Simulation summary

crystal	symmetry	case	method	remark	result
aminated monoclinic HfO2(001) slab with 3.8 NH2 and 3.8 OH per nm², both in bridge sites	-	O atom (bonded to H and C; donating an H bond to O) of intact adsorbed HCOOH, coverage 0.95 × 10¹⁴ cm⁻²	r2SCAN ΔSCF on r2SCAN+rVV10 geometries	its lab check passed, but had no case like this; the surface is metastable, as it has a lower form; at best metastable, as a reacted form is lower	O 1s BE (vs. E_vac of the adsorbate-free surface, one-point calibration to experiment) 538.78 eV; oxygen 1s core-electron binding energy shift (ΔCEBE) from the same level in the substrate 4.07 eV; initial-state contribution to the O 1s core-level shift relative to the substrate peak 2.52 eV; relaxation contribution to the O 1s chemical shift with respect to the substrate peak 1.55 eV
GaN(10-10) with 1 ML of NH2 on Ga and 1 ML of H on N (1 ML = one per top-layer atom of that element)	-	C atom (in CH5GaN; bonded to 3 H and Ga) of the adsorbed product of the step N-GaMe2* + NH3 → N-GaMe(NH2)* + CH4 (earlier: GaMe3 binds at N-H and loses Me as CH4), coverage 1.01 × 10¹⁴ cm⁻²	PBEsol ΔSCF on r2SCAN+rVV10 geometries	its lab check passed, but had no case like this; the product may have lower forms	C 1s BE (vs. E_vac of the adsorbate-free surface, one-point calibration to experiment) 288.20 eV
Al3Ir	P6_3/mmc	freestanding nanowire (growth direction [10-10], diameter 0.46 nm), 8 atoms per unit cell, composition Al6Ir2	PBEsol on rescaled r2SCAN geometries	partly reconstructed from the ideal cut	highest atom-resolved magnetic moment 0.06 Bohr magnetons; lowest site magnetic moment (largest moment taken as positive) 0.03 Bohr magnetons; sum of local magnetic moments per 8-atom cell 0.30 Bohr magnetons
gas-phase dissociative electron attachment e⁻ + V(OH)(OEt)3 → V(OEt)3⁻ + OH	-	-	r2SCAN-D4//ωB97X-D3(BJ)	not checked against measurements	thermochemical threshold E_th(0 K) 3.61 eV
elementary step (CH3)2NNH2(ad) → CH3N(CH2)NH2(ad) + H(ad) on acac-modified Rh(111) (ligand density 1.9 nm⁻²)	-	1.57 nm² cell, acac: acetylacetonate	RPBE//rev-vdW-DF2	the barrier may be too high, as the path starts above the reactants' lowest state; the clean surface's cell may differ in width	change in transition-state energy from the clean surface, with both energies relative to the gas 0.36 eV
Ga2O3 glass	-	one Ne atom, at one cell's bottleneck, in a ring of 4 Ga and 4 O atoms, centred 2.03 Å from the nearest atom of the undisturbed glass, closest contact Ne to O 2.20 Å	PBE0-D3(BJ) on r2SCAN+rVV10 geometries	not checked against measurements; a learned potential made the glass	permeation energy barrier ΔE_perm (top of the easiest pathway through the glass, with the free gas as zero) 2.47 eV; diffusion energy barrier ΔE_diff (top of the easiest pathway through the glass, with the lowest-energy site as zero) 2.04 eV
P21/c Hf0.5Zr0.5O2 with 6.25% of the cations replaced by Tm, charge-balanced by O vacancies at 1.56% site concentration	-	fully relaxed, single Hf15Zr15Tm2O63 SQS	r2SCAN+rVV10	not checked against measurements	shortest pseudocubic lattice parameter 5.143 Å; second-longest pseudocubic lattice parameter 5.207 Å; longest pseudocubic lattice parameter 5.304 Å
*Al(C2H5)3 + *RuF5 → *Al(C2H5)3F + *RuF4 on the mixed Al/Ru-terminated RuAl(110) surface	-	-	harmonic transition-state theory on rev-vdW-DF2	this method missed its lab check on barriers; a bond is so stretched that an adsorbate may be little more than its pieces; further bonds break past the saddle	lg(k_rev/s⁻¹) at 300 °C, site-normalised, unit coverages -2.7